First-principles data

- Ca5Pt3 (space group I4/mcm), r2SCAN-optimized geometry: LAK + Boltzmann transport with a constant relaxation time (remark: the same calculation in r2SCAN missed its lab check on Hall coefficients for a constant mean free path) ordinary Hall coefficient for B ∥ a and ωcτ ≪ 1 at 295 K (RH < 0 for electrons) 3.33 ×10⁻¹⁰ m³/C, weak-field ordinary Hall constant at 295 K for a c-axis field (positive if hole-like) 2.93 ×10⁻¹⁰ m³/C, ordinary RH at 295 K (low-field limit, directional average, negative if electron-like) 3.20 ×10⁻¹⁰ m³/C
- the transition state of the gas-phase abstraction Ir(MeCp)(cod) + CH3 → Ir(cyclo[CH2CH2CHCHCH2CHCHCH])(MeCp) + CH4, doublet path; cod: 1,5-cyclooctadiene: ωB97X-D3(BJ) imaginary frequency magnitude 1593 cm^-1, sum of Hirshfeld atomic charges Σq over the fragment from reactant 1 0.04 e, Nα − Nβ on the first reactant fragment 0.46
- In3AlAs4 (space group P-43m), Ni on In's site, an ordered alloy: r2SCAN+rVV10 d_min(Ni–As), q = 0 2.36 Å, displacement of Ni from the lattice site in charge state 0 0.01 Å, d_min(Ni–As), q = -1 2.35 Å, displacement of Ni from the lattice site in charge state -1 0.15 Å
- H2O + Si(GeH3)2(SiH3)(SiH2OH) reaction yielding SiH2(OH)2 + SiH(GeH3)2(SiH3) in water, non-ionized species at 1 mol·L⁻¹ in pure water, solvent not modeled explicitly: r2SCAN-D4/SMD//B3LYP-D4 (remark: checked against only a few measurements) ΔG_rxn at 25 °C -95.9 kJ mol⁻¹
- TiNF* dissociation into TiF* and N* on the N/Ti-terminated TiN(100) surface: rev-vdW-DF2 stretched Ti-N bond length in the TS geometry (bond breaking) 3.05 Å, imaginary frequency of the transition state (magnitude, rigid slab) 87 cm^-1, net Bader charge of the adsorbate at the transition state -0.50 e, E_ZPE(TS) − E_ZPE(IS) -0.02 eV
- a-In-Ga-O (cation ratio In:Ga = 1:1), O atom (bonded to 2 In and 2 Ga; to 1 In and 2 Ga without the defect; 2.96 Å from the defect) at an O vacancy (charge 0; the missing O was bonded to 3 In; nearest metals In at 1.7 Å, In at 1.9 Å, In at 2.6 Å, Ga at 3.4 Å and Ga at 3.5 Å): r2SCAN (remark: such values missed their lab check; a learned potential made the glass) oxygen-17 quadrupolar coupling C_Q -2.84 MHz, asymmetry ηQ of the quadrupole coupling tensor 0.68
- planar-constrained hexagonal h-AlN with 8.33% of the cations replaced by Gd, in-plane cell vectors of the wurtzite phase's (0001) plane scaled by -2% biaxial strain, one special quasi-random Al44Gd4N48 cell: LDA (remark: not checked against measurements) unit-cell parameter a 3.088 Å, lattice constant c 4.627 Å
- Mo-doped β-Ga2O3 (C2/m, 1.67% of Ga sites substituted, 6.3×10²⁰ cm⁻³), neutral dopants periodically arranged on sites with 6-fold oxygen coordination, undoped lattice constants from r2SCAN, SOC omitted: r2SCAN (remark: not checked against measurements) rms electron–impurity matrix element times supercell volume at momentum transfer 0.56 Å⁻¹, 0.92 eV from the band edge 31 eV Å³
- clean Si(001) 2×1 surface, four-dimer cell, reaction BH3(g) → BH2* + H* (dissociative adsorption) at the two atoms of one dimer (bare Si and bare Si), 1.18 nm² slab cell: RPBE//r2SCAN+rVV10 (remark: r2SCAN+rVV10 missed its lab check on barriers) surface reaction barrier from the adsorbed reactant, E_act 0.07 eV, ΔETS with reactants at infinite separation as reference -1.57 eV, energy barrier of the reverse step 0.04 eV
- non-crystalline HfO2 with 6.7 surface OH groups per square nanometer, H2O adsorbed on a full inhibitor layer of ethanethiol (bound by EtSH + OH* → C2H5S* + H2O; 3.3 per nm²), lateral cell area: 1.19 nm²: r2SCAN+rVV10 (remark: this method missed its lab check on layers' densities and losses; one patch of a glass that a learned potential made; the reference surface relaxed to a lower form) molecular adsorption energy (negative if bound) -0.76 eV
- K adatom on a free-standing 1H-WS2 monolayer with a nearest-neighbour S divacancy in the top layer, relaxed adsorption geometry, approach from above, periodic sheet of 79 atoms: r2SCAN+rVV10 HOMO energy relative to the vacuum level on the atom's side -4.27 eV, E_LUMO − E_vac (atom side) -3.88 eV
- gas-phase reaction WCl5 + Si(NH2)4 → W(NH2)Cl4 + SiCl(NH2)3, second reactant: a molecular model of an amino group; surface modeled: silicon nitride: PBE0-D3(BJ)//ωB97X-D3(BJ) (remark: not checked against measurements; another of the model's groups binds in the highest saddle, which may lie too low; strong spin-orbit coupling is left out) ΔH‡(298 K) relative to separated reactants on the doublet surface -27.0 kJ mol⁻¹
- gaseous Ru(Me-amd)2(CO), name: carbonylbis(N,N'-dimethylacetamidinato)ruthenium: B2GP-PLYP-D3(BJ)//ωB97X-D3(BJ) (remark: not checked against measurements) vertical IP 6.45 eV, AIE 6.45 eV, adiabatic EA (anion rearranges during geometry optimization) 0.95 eV, VDE of the rearranged anion 2.37 eV
- α-quartz SiO2 (space group P3221), As on Si's site next to interstitial H, in its lowest form at each charge: DD-r2SCAN (remark: the pair may not be bound; not checked against measurements) transition level ε(0/-2) measured from the VBM 8.80 eV, rate of change with pressure of ET − EV for the (0/-2) level 12 meV/GPa, pressure coefficient of the depth of the (0/-2) charge transition level below the conduction band edge 117 meV/GPa
- the gas-phase reaction Fe(PF3)3 → Fe(PF3)2 + PF3: PBE0-D3(BJ) interatomic distance from iron to the phosphorus atom of the leaving ligand in the reactant 2.117 Å, total Wiberg-Mayer bond index to the leaving ligand 0.76, relaxed bond force constant k_relaxed for the bond that dissociates 190 N/m, total Bader charge of the departing ligand in the reactant complex -0.12 e, electronic dissociation energy to frozen fragments 169 kJ mol⁻¹
- SrAl2H2 (space group P-3m1), r2SCAN-optimized geometry: PBEsol + Boltzmann transport with a constant mean free path (remark: the same calculation in r2SCAN missed its lab check; the mean Hall coefficient's sign depends on the scattering that is assumed) ordinary Hall coefficient for B ∥ a and ωcτ ≪ 1 at 295 K (RH < 0 for electrons) -53.0 ×10⁻¹⁰ m³/C, weak-field ordinary Hall constant at 295 K for a c-axis field (positive if hole-like) 17.3 ×10⁻¹⁰ m³/C, ordinary RH at 295 K (low-field limit, directional average, negative if electron-like) -29.6 ×10⁻¹⁰ m³/C